Calculated properties

compound	symmetry	system	functional	remark	result
PuSnBr5	P-1, triclinic	-	r2SCAN+rVV10	-	magnetization M 0.7 μB/atom
YAgMgTe3	P2_1/m, monoclinic	-	r2SCAN + SOC	The undoped crystal's own electrons and holes change the coefficient by 10 μV/K or more up to 10¹⁸ per cm³ at 600 K and up to 10¹⁹ at 900 K, and the second set's often at heavier doping and lower temperature too. Those values, of which some even have their sign reversed, hang on the gap, and on giving electrons and holes the same relaxation time. r2SCAN usually makes a gap too narrow. HSE06 gives these bands a gap of 0.89 eV	intrinsic S at T = 600 K along the principal axis with the second-largest σ -1 uV/K
AgAuSe2	C2/m, monoclinic	-	r²SCAN	-	principal component of the electric field gradient at the gold site 19.4 ×10²¹ V/m²; gold electric field gradient (EFG) asymmetry parameter 0.41; magnitude of e²qQ/h at the Au site 256 MHz; highest ν_NQR(Au) 132 MHz
Rb3Rh2O4	Cmcm, orthorhombic	-	r2SCAN shifted to the HSE06 gap	-	optical constant n at 589 nm 2.08
P63/mmc CuS(0001) on P-3m1 Hf2N2S(0001)	-	-	r2SCAN+rVV10	this method failed a lab check: work of separation	interfacial work of separation 1.40 J m⁻²
Sc2Zr8O19	P-4m2, tetragonal	p-type carriers	r2SCAN + SOC	The holes are so heavy that they may hop rather than move in bands, which the calculation assumes	(S²σ/τ)_max at room temperature 4.1 ×10¹⁰ W/(m K² s); (S²σ/τ)_max at T = 600 K 11 ×10¹⁰ W/(m K² s); (S²σ/τ)_max at T = 900 K 19 ×10¹⁰ W/(m K² s)
rhombohedral Sb2Se3	R-3m, rhombohedral	CB electrons	HSE06 + SOC	-	thermoelectric power (TEP) at 900 K with doping of 1e+18 per cubic centimetre -32 uV/K
SrAuIn6	P4/mmm	197Au Mössbauer spectrum	r²SCAN	-	ΔE_Q(Au) 0.44 mm/s; principal component of the electric field gradient at the gold site 4.13 ×10²¹ V/m²; gold electric field gradient (EFG) asymmetry parameter 0.00
Sr2Al	C2/m, monoclinic	-	r²SCAN	-	principal component of the electric field gradient at the aluminum site 1.33 ×10²¹ V/m²; aluminum electric field gradient (EFG) asymmetry parameter 0.26; magnitude of e²qQ/h at the Al site 4.71 MHz; highest ν_NQR(Al) 1.40 MHz
NbFeRuPt	Pmmm, orthorhombic	-	r²SCAN	-	niobium electric field gradient (EFG) asymmetry parameter 0.24
Al6C3N2	R-3m, rhombohedral	-	r2SCAN with HSE06 band edges	With the donors and the acceptors in one growth, its two limits cross, so at every Fermi level some native defect's formation energy is below zero, and by these energies the crystal would disorder or decompose in that growth	p-type limit of E_F − E_V 0.95 eV; n-type pinning energy below the conduction band minimum 0.01 eV
BaHgF4	C2/c, monoclinic	-	r²SCAN	-	magnitude of e²qQ/h at the Hg site 289 MHz; highest ν_NQR(Hg) 163 MHz
YScO3	P6_3cm, hexagonal	scandium self-interstitial (Sc_i), in the growth that favours it most	r2SCAN with HSE06 band edges	-	energy of defect formation with the Fermi level at the gap centre -1.39 eV
Ag2SiS3	Cmc2_1, orthorhombic	-	r²SCAN	-	polaron-renormalized hole effective mass 1.6 m0
Zr4IrCu3	R-3m, rhombohedral	Ir-193 Mossbauer data	r²SCAN	-	ΔE_Q(Ir) 0.35 mm/s; principal component of the electric field gradient at the iridium site 2.29 ×10²¹ V/m²; iridium electric field gradient (EFG) asymmetry parameter 0.00
IrPt7	Fm-3m, cubic	-	r²SCAN	-	principal component of the electric field gradient at the iridium site 0.00 ×10²¹ V/m²